First-principles data

[r2SCAN] Rb3CuZrS4 in Cm: crystal density = 3.11 g/cm^3, E_hull (compound itself excluded from the hull) = 93 meV/atom, E_coh per atom = 3.98 eV atom⁻¹
[r2SCAN] Na2Cd2Si2O7 in C2, no. 5: net spin moment = 0.00 μB/atom
[r2SCANh] Ba2AlSbO6 in P-3m1, no. 164: formation energy per atom = -2.63 eV atom⁻¹
[the learned potential PET-OMATPES, at its own relaxed structure and not DFT's] K2CoI3F in P2_1/m, no. 11: MLIP-relaxed volume = 37.50 Å3/atom, ML-potential energy of formation for structures optimised with the same potential = -1.518 eV atom⁻¹, machine-learned force field energy above the hull of competing phases at MLFF-optimised geometries = 45 meV/atom
[r2SCAN] La2Cu2In intermetallic in P4/mbm, no. 127: crystal density = 7.11 g/cm^3, E_hull (compound itself excluded from the hull) = 2 meV/atom, E_coh per atom = 3.98 eV atom⁻¹, density of states at the Fermi energy = 0.69 per eV per atom
[r2SCAN] NaPd2O4 (sodium palladium oxide) in Pm, no. 6: calculated E_g = 0.99 eV
[r2SCAN+rVV10] BaSc2S4 in Cmcm: relative mass loss Δm/m_0 for the first S removal step = 5.4 %
[PBE] cuprite (red copper oxide): net spin moment = 0.00 μB/atom
[HSE06] CaZnSi2P4 in Pc, no. 7: calculated minimum direct band gap = 1.98 eV
[r2SCAN] MoAl5 intermetallic in P6_322, no. 182: shear modulus G = 106 GPa, Young's modulus = 252 GPa
[r2SCAN] As2TeSe2 in Cmc2_1, no. 36: high-frequency relative permittivity = 10.59
[r2SCAN] MnAg11O2 in P2/m: calculated E_g = 0.00 eV